Simulation summary

We ran r2SCAN+rVV10 on a surface O atom (bonded to 5 Mg; level with the surface's top heavy atom; one of 16 alike) of pristine MgO(100) and found that its d_min(O–Mg) is 2.10 angstrom and its max. O-Mg bond distance is 2.12 angstrom.